rutile GeO2 (P42/mnm), N on O's site next to a vacancy of O, charge +1, nearly C2v symmetry, local vibrational mode: the only one by DFT (r2SCAN) -> proportion of the vibrational mode's kinetic energy localised on the nitrogen of the defect 0.86, fraction of the mode's kinetic energy on a Ge atom 1.79 Å from the defect's N atom (larger fraction of 2 such atoms) 0.03, fraction of the mode's kinetic energy on a Ge atom 1.79 Å from the defect's N atom (smaller fraction of 2 such atoms) 0.03, inclination to the c axis of the motion of the nitrogen atom in the defect 0 degrees
diamond-cubic Ge (Fd-3m), Bi on Ge's site next to C on Ge's site, at the measured lattice, charge -1, C3v symmetry, local vibrational mode: the highest of 2, 2-fold degenerate by DFT (r2SCAN) (remark: the structure may be metastable in r2SCAN; may depend on the cell's size and k-points) -> proportion of the vibrational mode's kinetic energy localised on the carbon of the defect 0.93, squared amplitude of the normalized mass-weighted eigenvector on a Ge atom 2.02 Å from the defect C, largest of 3 such values 0.02, fraction of the mode's kinetic energy on a Ge atom 2.02 Å from the defect's C atom (2nd largest fraction among 3 such atoms) 0.02, 3rd largest fractional contribution to the mode kinetic energy among the 3 Ge neighbors 2.02 Å away from the C of the defect 0.02
A-La2O3, Zr_{La}–N_{O}, charge 0, at a 4-fold site of O, C3v symmetry, local vibrational mode: the 2nd highest of 2, mostly of atoms other than the defect's N by DFT (r2SCAN) (remark: may lie within the host's longitudinal optical band) -> proportion of the vibrational mode's kinetic energy carried by an O neighbour 2.79 Å away from the N of the defect (greatest share of 3 such neighbours) 0.24, fractional contribution to the mode's kinetic energy from the 2nd largest contributor of 3 oxygen atoms 2.79 Å from the defect's nitrogen 0.13, proportion of the vibrational mode's kinetic energy carried by an O neighbour 2.79 Å away from the N of the defect (3rd greatest share of 3 such neighbours) 0.12, proportion of the vibrational mode's kinetic energy localised on the nitrogen of the defect 0.10, fraction of the mode's kinetic energy on a Zr atom 1.97 Å from the defect's N atom 0.03
MgO, N_{O}–Li_{Mg}, charge +3, Cs symmetry, local vibrational mode: the highest of 3 by DFT (r2SCAN) -> proportion of the vibrational mode's kinetic energy localised on the nitrogen of the defect 0.58, proportion of the vibrational mode's kinetic energy carried by an O neighbour 1.38 Å away from the N of the defect (greater share of 2 such neighbours) 0.20, mode kinetic energy fraction on O at 1.38 Å from the defect N atom (lower value of 2 such neighbors) 0.20, displacement angle θ relative to ⟨111⟩ (defect N) 8 degrees